Calculated properties

Formula, Symmetry, Case, Functional, Remark, Result, experiment
H interstitial in low-density amorphous InGaZnO4 (4.75 g/cm³), -, "168-atom cell, configuration 4", DD-PBE0 + transition-state theory with r2SCAN prefactors, "a learned potential made the glass; the activation energy is too high, to judge by measurements", "log10 of the defect's diffusivity in cm²/s (charge +1, at 100 °C) -21.0; log10 of the defect's diffusivity in cm²/s (charge +1, at 200 °C) -16.8; log10 of the defect's diffusivity in cm²/s (charge +1, at 300 °C) -14.1; log10 of the defect's diffusivity in cm²/s (charge +1, at 400 °C) -12.2", -
non-crystalline In–Ga–Zn oxide with [In]:[Ga]:[Zn] = 3:1:1, -, "O atom (neighbours Zn at 1.94 Å (which has 4 O), In at 2.01 Å (5 O), In at 2.10 Å (6 O), Zn at 2.19 Å (4 O); 2.2 Å from the defect) at an O vacancy (charge +2; the missing O was bonded to 2 In, 1 Ga and 1 Zn; nearest metals Zn at 2.1 Å, In at 2.4 Å, Ga at 2.5 Å, In at 2.7 Å and Zn at 3.3 Å), broadened by 1 eV, energy scale aligned to the experimental peak of ZnO", LAK with a full core hole on r2SCAN geometries, such values missed their lab check; a learned potential made the glass; includes a lasting rearrangement of the glass, onset of the O K-edge absorption (where the cross-section reaches 0.25 Mb) 531.65 eV; centroid of the O K-edge absorption (over 528 to 548 eV) 538.64 eV; peak energy of the O K-edge absorption (1st of 4 peaks) 533.6 eV; peak energy of the O K-edge absorption (2nd of 4 peaks) 536.0 eV; peak energy of the O K-edge absorption (3rd of 4 peaks) 540.4 eV; peak energy of the O K-edge absorption (4th of 4 peaks) 545.1 eV, -
Co(PF3)_ads → Co_ads + PF3_ads step on the Al/Co-terminated CoAl(110) surface, -, -, harmonic transition-state theory on rev-vdW-DF2, this method missed its lab check on barriers; the saddle has no imaginary mode on a rigid slab; an earlier saddle may be higher; the saddle is mainly another motion than the bond's breaking, log10 of the forward rate constant in s⁻¹ (200 °C) 12.2; log10 of the forward rate constant in s⁻¹ (300 °C) 12.2; log10 of the forward rate constant in s⁻¹ (400 °C) 12.2, -
non-crystalline In–Ga–Zn oxide with [In]:[Ga]:[Zn] = 1:3:2, -, "Ga atom (with a share of the trapped electrons; neighbours O at 1.86, 1.89 and 1.90 Å; nearest metal Ga at 2.51 Å; 1.6 Å from the defect) at an O vacancy (charge 0; the missing O was bonded to 1 In and 2 Ga; nearest metals Ga at 1.5 Å, Ga at 1.6 Å, In at 2.7 Å, Zn at 3.3 Å and In at 3.5 Å)", r2SCAN, a learned potential made the glass, gain of s electrons in the atom's sphere (relative to the same atom without the defect) 0.08, -
the gas-phase dissociative electron attachment e⁻ + CF3OO → CF3 + O2⁻, -, parent molecule: trifluoromethylperoxyl radical, PBE0-D3(BJ)//ωB97X-D3(BJ), not checked against measurements, thermochemical threshold energy at 0 K 1.25 eV, -
gallium antimonide, F-43m, "30° Shockley partials, Burgers vector 1/6⟨112⟩, line along ⟨110⟩, glide plane (111), core structure: glide set, with its core atoms paired along the line, dipole array with cores 21 Å apart", dielectric-dependent r2SCAN hybrid on r2SCAN geometries, the same calculation in HSE06 missed its lab check, "highest filled level above the bulk valence band (over both cores, with a bulk gap of 0.7 eV) 0.10 eV; lowest empty level above the bulk valence band (over both cores, with a bulk gap of 0.7 eV) 0.61 eV", -
interstitial H in a non-crystalline In-Ga-Zn mixed oxide (In:Ga:Zn = 1:1:2 by moles of metal), -, "162-atom model no. 1, EF = E_CBM, chemical potential from ½H2", r2SCAN, "a learned potential made the glass; the activation energy is too high, to judge by measurements", lowest formation energy plus long-range migration barrier (charge +1) 0.08 eV, -
zinc-blende indium arsenide, -, "Er incorporated on the In sublattice, electrically neutral, 1x10^20 defects/cc", PBEsol (partly with r2SCAN force constants) + T-matrix and Boltzmann transport, the same calculation in r2SCAN missed its lab check; the host's gap nearly or wholly closes in this functional, lattice thermal conductivity at 300 K (free paths limited by boundaries to 20 nm) 2.58 W/(m K); lattice thermal conductivity at 300 K (free paths limited by boundaries to 100 nm) 4.64 W/(m K); lattice thermal conductivity at 300 K (free paths limited by boundaries to 1000 nm) 7.61 W/(m K), -
clean W(110) surface, -, "reaction Ru(EtCp)(NC4H4) → C11H12NRu* + H* (by C-H scission; Ru(EtCp)(NC4H4) = (ethylcyclopentadienyl)(pyrrolyl)ruthenium), cell footprint 1.13 nm², gas pressure set to 10 Pa", transition-state theory on r2SCAN+rVV10, this method missed its lab check on sticking probabilities; assumes that the H is carried off; crowded by its periodic images; the adsorbed molecule has a nearly broken bond; with estimated vibrations, "log10 of the net rate per site in s⁻¹, ignoring competing reactions (150 °C) -3.2; log10 of the net rate per site in s⁻¹, ignoring competing reactions (250 °C) -0.1; log10 of the net rate per site in s⁻¹, ignoring competing reactions (350 °C) 2.0; log10 of the net rate per site in s⁻¹, ignoring competing reactions (450 °C) 3.4", -
(0001)-oriented α-Al2O3 with its surface hydroxylated to 15.3 bridging OH per nm², -, "surface O atom (bonded to H and 2 Al, and to Al of the adsorbate; donating 2 H bonds to O; 0.1 Å above the adsorbate-free surface's top heavy atom) beside the adsorbed product of the step O-AlMe2* + O3 → O-AlMe(CH2-OOOH)* (earlier: AlMe3 monomer binds at O-H and loses Me as CH4), coverage = 0.73/nm2", r2SCAN+rVV10, the product may have lower forms, bond length O-H 0.98 Å; shortest bond length O-Al 1.88 Å; longest bond length O-Al 2.12 Å; bond length O-Al (to the adsorbate) 2.06 Å; shortest hydrogen-bond length from H to its acceptor (donated to O) 1.96 Å, -
gaseous RuO2⁻, -, "doublet, anion of: ruthenium dioxide", ωB97X-D3(BJ), -, Ru-O distance (center to ligand) 1.694 Å; O-Ru-O angle 155 degrees, -
gas-phase reaction SiF3(O2CH) → SiF3 + O2CH, -, -, PBE0-D3(BJ), not checked against measurements, bond dissociation enthalpy at 298 K 491.2 kJ/mol; reaction entropy at 298 K and 1 bar 174 J/(mol K), -
gaseous SH(OiPr), -, name: hydrido(isopropoxo)sulfur, ωB97X-D3(BJ), -, Hirshfeld charge on the S atom 0.01 e; Hirshfeld charge on the lone H on the central S 0.05 e; Hirshfeld charge on the isopropoxo ligand -0.06 e, -
dissociation of adsorbed Ta(CH3)Br4 into adsorbed TaBr4 and CH3 on the Al-terminated Al3Ta(110) surface, -, -, harmonic transition-state theory on r2SCAN+rVV10//rev-vdW-DF2, the same calculation in rev-vdW-DF2 missed its lab check on barriers, "log10 of the forward rate constant in s⁻¹ (200 °C) 6.7; log10 of the forward rate constant in s⁻¹ (300 °C) 7.7; log10 of the forward rate constant in s⁻¹ (400 °C) 8.4; log10 of the backward rate constant in s⁻¹ (300 °C, per site at unit coverages) 0.3", -
the reactant complex of the gas-phase ligand exchange In(CH3)3 + AlH(CH3)2 → InH(CH3)2 + Al(CH3)3, -, singlet, ωB97X-D3(BJ), -, entropy at 298 K and 1 bar relative to the separated reactants -200.6 J/(mol K); In-Al distance (additional bond between the two reactants) 2.72 Å; In-Al Mayer bond order (additional bond between the two reactants) 0.18; In-C distance (additional bond between the two reactants) 2.39 Å; In-C Mayer bond order (additional bond between the two reactants) 0.44; total Hirshfeld charge on the first reactant's atoms 0.13 e, -
pristine NiAl (110) facet, -, "surface Ni atom (bonded to 6 Al and 4 Ni, and to S of the adsorbate; 0.1 Å above the adsorbate-free surface's top heavy atom) beside intact adsorbed MeSH, coverage = 1.08/nm2", r2SCAN on r2SCAN+rVV10 geometries, -, "Bader charge of Ni (ground state) -1.22 e; Bader charge of Ni (with the core hole, counting its charge) -0.47 e", -
a 4-atom W cluster on bare AlN(10-10), -, lowest flat-lying form, r2SCAN+rVV10, -, shortest W-W distance within the cluster 2.38 Å; shortest distance to a surface N atom 2.02 Å; net Bader charge on the cluster -0.33 e; net Hirshfeld spin moment on the cluster 0.3 μB; adhesion energy against the free cluster frozen in this shape (positive if bound) 8.54 eV, -
H-terminated Si0.5Ge0.5(100)-(2×1) with one H per dimer atom, -, "etch step (*Si)SiH3 + *Ge-H → *Si + *Ge + SiH4(g) (SiH4 leaving, with a neighbour's H; once the site has reacted with 2 H2), starting coordination of the Si site: 3 H at 1.48, 1.48, 1.49 Å + 1 Si at 2.35 Å, scissile bond 2.35 Å, A_cell = 1.22 nm²", r2SCAN+rVV10, this method missed its lab check on barriers; one random arrangement of the alloy, activation barrier 1.73 eV, -
clean Cu(111) surface, -, "MoO2Cl2 adsorbed on a full inhibitor layer of acetic acid (bound by AcOH → C2H3O2* + ½ H2; 6.7 per nm²), less one molecule per cell,, in-plane cell area 1.48 nm²", r2SCAN+rVV10, not checked against measurements; it binds more strongly between the inhibitors, molecular adsorption energy (negative if bound) -0.66 eV, -
zirconium disilicide, Cmcm, "(011) facet, outer planes as cut: Si2/Zr/Si/Si at depths of 0.0/0.5/0.7/1.1 Å, axes: 3.7 × 14.8 × 3.7 Å", optB88-vdW//rev-vdW-DF2, not checked against measurements; the surface reconstructs far from this termination, work function 4.61 eV, ZrSi2 (Cmcm): work function 3.9 eV (approximate mid-value of reported values)
α-quartz GeO2, P3121, "vacancy of O next to interstitial H, charge 0, spin 1/2, about C1 symmetry, nucleus: O with 2 Ge at 1.74 to 1.79 Å, 4.25 Å from the atom with the most spin", HSE06, this charge is never the stable one, isotropic ¹⁷O hyperfine coupling a -55.5 MHz; axial ¹⁷O hyperfine coupling b (A∥ = a + 2b) -11.3 MHz; quadrupole coupling eQVzz/h of ¹⁷O -6.53 MHz; field-gradient asymmetry η 0.59; net spin on the atom (in its Voronoi cell) 0.066 electrons; net s spin on the atom (in its PAW sphere) 0.006 electrons, -
formation of Hacac* and Co(acac)* from Co(acac)2* and H* on Co(0001), -, "Hacac: acetylacetone (enol), acac: acetylacetonate", harmonic transition-state theory on RPBE//rev-vdW-DF2, "only an estimate, as no saddle converged", "log10 of the forward rate constant in s⁻¹ (200 °C, per site at unit coverages) -0.5; log10 of the forward rate constant in s⁻¹ (300 °C, per site at unit coverages) 2.2; log10 of the forward rate constant in s⁻¹ (400 °C, per site at unit coverages) 4.1; log10 of the backward rate constant in s⁻¹ (300 °C, per site at unit coverages) 6.9", -
alpha-quartz silica, -, "F incorporated on the O sublattice adjacent to S incorporated on the O sublattice, charge -1, atom: S with 2 Si at 2.03 to 2.30 Å and 1 O at 2.62 Å, part of the defect", HSE06 ΔSCF on r2SCAN geometries, "such values missed their lab check, which had only other elements", core-level S 2p binding-energy shift (relative to S on O's site at charge 0) -2.17 eV, -
"initially bare Pt(111), after adsorbing 11.2 O per nm²", -, "reaction O(g) → O(surface), 0.80 nm² cell", r2SCAN+rVV10, "this method missed its lab check; a rebuilt layer, which a real surface needn't reach; r2SCAN+rVV10's magnetism here may be an artefact", mean reaction energy (from zero up to this coverage) -3.83 eV, -